Calculated properties

## alpha-UO3 (P-3m1), N dopant on an O site (2-fold site), 1 of 27 replaced
r²SCAN results
cell spin magnetic moment: 1 Bohr magnetons
maximum local spin moment: 0.559 Bohr magnetons

## MgSnF6 (R-3), Bi dopant on a Sn site, 1 of 4 replaced
PBEsol results
cell spin magnetic moment: 1 Bohr magnetons